formula & space group & case & method & remark & result \\
\hline
free-standing (101) slab of tetragonal (P42/nmc) HfO2 with 5 cation layers & - & indexed on a 3.6 × 3.6 × 5.2 Å cell, with 1 × (O replaced by 2 Cl) on each face per 45 Å² cell & LDA on r2SCAN+rVV10 geometries & not checked against measurements & γ_surf (mean of both faces, relative to the crystal and free HCl and H2O at 0 K) 0.66 J/m²; energy measured from bulk monoclinic (P21/c) and reservoirs of free HCl and H2O at 0 K 297.3 meV per cation; relative energy of the parent bulk polymorph, referenced to bulk monoclinic P21/c 114.6 meV per cation; ΔE per O → 2 Cl exchange vs. the bare slab (HCl in, H2O out, negative if favorable) -2.295 eV; size of the vacuum-level shift from one face to the other 0.00 eV \\
zinc-blende GaSb & F-43m & F on Sb's site & HSE & an unsure finite-size correction; spin-orbit coupling matters here, and is left out; a charge may not be stable & transition level (+2/0) above Ev 0.07 eV; transition level (+2/0) below Ec 0.81 eV \\
the sublimation 1/2 W2Cl10(s) → WCl5(g) & - & molecular crystal, space group P-1, 1 formula unit per primitive cell, hypothetical packing copied from the Mo analogue & r2SCAN+rVV10//rev-vdW-DF2 & the same calculation in rev-vdW-DF2 missed its lab check on differences between like compounds; the crystal's electronic state is unsure & vibrationless sublimation energy Δ_subE at 0 K 105.9 kJ/mol; heat of sublimation at 298 K 100.9 kJ/mol \\
the gas-phase ligand exchange HfF4 + SiH2Cl2 → HfClF3 + SiH2ClF & - & - & transition-state theory with Eckart tunneling on r2SCAN-D4//ωB97X-D3(BJ) & not checked against measurements & log10 k_HPL at 100 °C (k in cm³/molecule/s) -18.1; log10 k_HPL at 200 °C (k in cm³/molecule/s) -17.3; log10 k_HPL at 300 °C (k in cm³/molecule/s) -16.8; log10 k_HPL at 400 °C (k in cm³/molecule/s) -16.3 \\
amorphous In-Ga-Zn oxide (In:Ga:Zn = 1:1:2) & - & Zn atom (neighbours O at 1.97, 1.98, 2.01 and 2.01 Å; nearest metal Zn at 2.87 Å; 5.08 Å from the defect) at an O vacancy (charge +1; the missing O was bonded to 2 Ga and 1 Zn; nearest metals Ga at 1.9 Å, Zn at 2.6 Å, Ga at 2.9 Å, Zn at 3.1 Å and Zn at 3.2 Å) & r²SCAN & not checked against measurements; a learned potential made the glass; the isotropic part lacks core polarization; this form is never the stable one in HSE06 & ⁶⁷Zn isotropic hyperfine parameter A_iso 20.4 MHz; smallest-magnitude ⁶⁷Zn A-tensor principal component 19.4 MHz; intermediate-magnitude principal value of the ⁶⁷Zn hyperfine tensor 19.7 MHz; principal ⁶⁷Zn HFCC (largest in magnitude) 22.1 MHz \\
amorphous In-Zn oxide (In:Zn = 2:1) & - & Zn atom (neighbours O at 2.05, 2.11, 2.13, 2.13 and 2.15 Å; nearest metal In at 2.92 Å; 2.95 Å from the defect) at interstitial H (charge +1; as a hydroxyl; nearest metals Zn at 2.7 Å, In at 2.7 Å, In at 2.9 Å, Zn at 3.0 Å and In at 3.2 Å) & r²SCAN & such values missed their lab check; a learned potential made the glass & ⁶⁷Zn quadrupole coupling C_Q (eQV_zz/h) 16.0 MHz; EFG asymmetry parameter η 0.32 \\
a-Al2O3 with an OH site density of 7.2 sites/nm² & - & reaction Mo(CO)6 → Mo(CO)5* + CO at a full inhibitor layer of ethanol (bound by EtOH + OH* → C2H5O* + H2O; 5.4 per nm²), 1.11 nm² cell, gas at 10 Pa & transition-state theory on optB88-vdW//r2SCAN+rVV10 & not checked against measurements; a higher saddle may lie on the way; a surface atom is drawn up, over an unknown barrier; an unconfirmed saddle; one patch of a glass that a learned potential made; the slab has a lower form; with estimated vibrations & log10 of the surface reaction rate constant relative to the adsorbed state, k in s⁻¹, T = 250 °C -14.9 \\
methylated a-SiO2 slab modeling SiOCH, bearing 2.8 Si-CH3 groups and 1.4 OH groups per nm² & - & reaction O-H* + Ru(PhEt)(Et-chd) → O-Ru(PhEt)(Et-chd·H)* (Ru(PhEt)(Et-chd) = (1-ethyl-1,4-cyclohexadiene)(ethylbenzene)ruthenium) at a full inhibitor layer of butylphosphonic acid (bound by BuPO3H2 + OH* → PC4H10O3* + H2O; 0.7 per nm²), 1.45 nm² cell & r2SCAN+rVV10 & one patch of a glass that a learned potential made; the slab may have a lower form & q_Bader of the reacting O atom at the transition state -1.57 e; q_Bader of the reacting H atom at the transition state 0.17 e; q_Bader of the reacting Ru atom at the transition state 0.81 e; q_Bader of the reacting C atom at the transition state -0.11 e \\
12.5 cation% Si-substituted m-phase HfO2 (P21/c) with sequential dopant filling of contiguous cation layers stacked along the a direction of the polar phase & - & stress-free, Hf28Si4O64 cell & r2SCAN+rVV10 & not checked against measurements & relative energy with respect to the ferroelectric Pca2_1 phase -19.4 meV per formula unit \\
Ge(100)-(2×1), with one H on each dimer atom & - & etch step (*Ge)2(*GeH)GeF + HF(g) + NH3(g) → (*Ge)(*GeH)GeF2 + *GeH + NH3(g) (HF breaking the Ge-Ge back bond, with NH3 as the proton's relay), 1.28 nm² cell & HSE06-D3(BJ)//r2SCAN+rVV10 & its k-points omit Γ, so the gap may be too wide; the saddle covers only a later part of the step & computed gap between the highest occupied and lowest unoccupied levels of the thin slab at the TS, including surface states 1.73 eV \\
F atom loss from gaseous MoSF to form MoS & - & - & B2GP-PLYP-D3(BJ)//ωB97X-D3(BJ) & not checked against measurements & D_0 5.73 eV \\
bare C54-TiSi2(001) & - & reaction [C4H9S]* + Hf(NMe2)4 → NMe2* + [C4H9S]Hf(NMe2)3 (Hf(NMe2)4 = tetrakis(dimethylamido)hafnium) at a full inhibitor layer of butanethiol (bound by BuSH → C4H9S* + H*; 5.1 per nm²), 1.57 nm² cell, gas at 10 Pa & transition-state theory on optB88-vdW//r2SCAN+rVV10 & not checked against measurements; from a constrained structure, not a true saddle; the slab has a lower form; with estimated vibrations & log10 of the surface reaction rate constant relative to the adsorbed state, k in s⁻¹, T = 250 °C -35.5 \\
Y dopant on the Hf site at the 180° (010) domain wall in orthorhombic Pca2_1 HfO2 & - & with the tetragonal pattern reversed and the polar layers in register, which is locally Pbca, charge -1, defect at (0, 0, 0) of the non-polar parent's cell, one defect per 53 Å² of wall, wall moving with oxygen crossing the cation plane & HSE06 on r2SCAN+rVV10 geometries & not checked against measurements & domain-wall propagation barrier in the absence of the defect, at equal wall area 0.930 eV \\
amorphous indium-gallium oxide (1:5 In:Ga) & - & Ga atom (bonded to 4 O; to 5 O without the defect; 2.08 Å from the defect) at an O vacancy holding one H (charge -1; as H on metal; the missing O was bonded to 3 Ga; nearest metals Ga at 1.6 Å, In at 1.8 Å, Ga at 2.1 Å, Ga at 3.1 Å and Ga at 3.4 Å) & r²SCAN & not checked against measurements; a learned potential made the glass; metals trap two of the electrons, and in HSE06 such forms are almost never as stable as charge +1; without the cell's charged background, about 0.2 eV higher per unit of positive charge; with the core hole its sign may differ & initial-state gallium 1s core-electron binding energy minus its mean value in the film without defects 0.64 eV; Ga 1s binding energy shift in the initial-state approximation, relative to the same atom without the defect 0.16 eV \\
Bi_6 on single-layer WSe2 & - & lowest form found, unreacted with the surface & GGA-PBEsol & the same calculation in r2SCAN+rVV10 missed its lab check & cluster binding energy per atom vs. separated adatoms on the surface (positive = bound) 2.19 eV; E_(N−1) + E1 − EN (adsorbed clusters and isolated adatom) 2.69 eV; binding energy per atom relative to free atoms (positive = bound) 2.45 eV; reaction energy for dissociation into adsorbed fragments of 4 and 2 atoms 1.49 eV; reaction energy for dissociation into adsorbed fragments of 3 and 3 atoms 2.72 eV \\
β-Si3N4 & P63/m & Ti on Si's site next to interstitial H, charge 0, Cs symmetry, atom: the defect's H, with 1 N and 1 Ti as neighbours & r²SCAN & - & N–H–Ti bond angle 71 degrees \\
amorphous In-Ga-Zn oxide (In:Ga:Zn = 1:4:1) & - & In atom (neighbours O at 2.03, 2.09, 2.10, 2.19 and 2.29 Å; nearest metal Zn at 3.12 Å; 4.39 Å from the defect) at an O vacancy (charge +1; the missing O was bonded to 3 Ga; nearest metals Ga at 1.8 Å, Ga at 2.4 Å, Ga at 2.8 Å, Ga at 2.9 Å and Ga at 3.1 Å) & HSE06 on r2SCAN geometries & a learned potential made the glass; this form is never the stable one in HSE06 & s-projected atomic spin population (PAW sphere) 0.002 electrons; p spin population ρp inside the atom's PAW sphere 0.002 electrons; net spin of d character in the atom's projector augmented-wave sphere 0.001 electrons \\
TS of the silylation BCl3(g) + SiH2Cl2(g) → BCl2SiHCl2(g) + HCl(g) & - & singlet path & ωB97X-D3(BJ) & - & distance between the B and Cl atoms of the bond being broken 2.12 Å; Mayer bond order (MBO) of the B–Cl bond being broken 0.65; distance between the H and Si atoms of the bond being broken 1.96 Å; Mayer bond order (MBO) of the H–Si bond being broken 0.20; forming B–Si bond length 2.11 Å; B–Si Mayer bond order (forming bond) 0.68 \\
amorphous In-Ga-Zn oxide (In:Ga:Zn = 5:1:6) & - & O atom (bonded to 3 In and 1 Zn; 3.64 Å from the defect) at interstitial H (charge +1; as a hydroxyl; nearest metals Zn at 2.5 Å, In at 2.6 Å, In at 2.7 Å, In at 3.1 Å and Ga at 3.2 Å) & r²SCAN & such values missed their lab check; a learned potential made the glass; the sign means little, as η is near 1 & oxygen-17 quadrupolar coupling C_Q -2.35 MHz; EFG asymmetry parameter η 0.91 \\
Mo-terminated A15 Mo3Si(001) / 4 atomic planes of hcp Ru(0001) / Mo-terminated A15 Mo3Si(001) junction & - & listed from the bottom up, matched at 4:15:4 surface cells, strained by up to 1.4%, each crystal's close-packed rows turned from the last one's by 14° then 14° & PBEsol + Landauer transport & the same calculation in r2SCAN missed its lab check on sharp joins of pure metals; an idealized interface & RA product 2.33 fΩ m²; R̄ 65.0 %; Landauer G/A 0.2782 ×10¹⁵ S/m² \\
gas-phase reaction TeH(hmds) → Te + SiMe3(NHSiMe3) & - & hmds: bis(trimethylsilyl)amido & transition-state theory on ωB97M-V//PBE0-D3(BJ) & not checked against measurements; the products need a change of spin & log10 of the high-pressure-limit rate constant in s⁻¹ at 200 °C -3.3; log10 of the high-pressure-limit rate constant in s⁻¹ at 300 °C -0.4; log10 of the high-pressure-limit rate constant in s⁻¹ at 400 °C 1.6 \\
4H-carborundum & - & Bi incorporated on the C sublattice, 4H polytype, hexagonal (h) C site, charge +1 & GGA-PBEsol & from a small supercell, whose images affect the defect strongly & on-site force constant of Bi along the softest direction 25.1 eV/Å²; on-site force constant of Bi along the intermediate principal axis 25.5 eV/Å²; on-site IFC of Bi (stiffest axis) 25.5 eV/Å² \\
amorphous In-Zn oxide (In:Zn = 1:5) & - & Zn atom (bonded to 4 O; 3.83 Å from the defect) at interstitial H (charge -1; as H on metal; nearest metals Zn at 1.6 Å, Zn at 1.7 Å, Zn at 2.7 Å, Zn at 2.7 Å and Zn at 2.8 Å) & r²SCAN & not checked against measurements; a learned potential made the glass; usually not the lowest form at this charge; without the cell's charged background, about 0.2 eV higher per unit of positive charge; with the core hole its sign may differ & initial-state zinc 1s core-electron binding energy minus its mean value in the film without defects -0.17 eV; Zn 1s binding energy shift in the initial-state approximation, relative to the same atom without the defect 0.10 eV \\
Mg2Cu3Si & P63/mmc & - & GGA-PBEsol & not checked against measurements & G/A (ballistic) across (0001) 0.663 ×10¹⁵ S/m²; G/A (ballistic) across (10-10) 0.403 ×10¹⁵ S/m²; G/A (ballistic) across (11-20) 0.421 ×10¹⁵ S/m²; G/A (ballistic) across (10-11) 0.490 ×10¹⁵ S/m²; average Sharvin conductance per unit area over all plane orientations 0.519 ×10¹⁵ S/m² \\